Computed values

formula; symmetry; system; method; lattice thermal conductivity [W/(m K)]; isotopically pure lattice thermal conductivity [W/(m K)]; lattice thermal conductivity in 100 nm grains [W/(m K)]; lattice thermal diffusivity [mm²/s]; isochoric heat capacity [MJ/(m³ K)]; heat capacity weighted anharmonic linewidth percent of frequency
monoclinic LuY15O24; #5; at 300 kelvin; r²SCAN; 11; 11; 5.3; 4.9; 2.25; 1.3